Simulation summary

At the vdW-DF2 level, Ta2V3Ni in R-3m shows a formation energy of -0.13 eV/atom.